DFT results

| Crystal | Space group | System | Method | Remark | Result |
|---|---|---|---|---|---|
| ordered Rb0.5K0.5NaSe | P4mm, #99 | - | DFT-PBEsol | - | isotropic shear modulus μ (Hill approximation) 11.34 GPa; Hill-averaged Young's modulus 28.93 GPa; C11 40.23 GPa; C12 6.70 GPa; C13 16.30 GPa |
| Nb3Pd2 | I4/mmm | -3% biaxial strain in the (001) plane | PET-OMat-S (machine-learned potential) | - | strain energy per atom 34.08 meV/atom; mean biaxial stress (tension positive) -10.77 GPa |
| chi-WCo3 | - | -3% strain along the [0001] axis, no transverse cell relaxation | PET-OMat-S (machine-learned potential) | without LO-TO splitting | ω_max(Γ) 343 cm-1 |
| SrCaMgAsP | Cmc2_1, #36 | - | HISS | - | calculated energy gap 1.97 eV |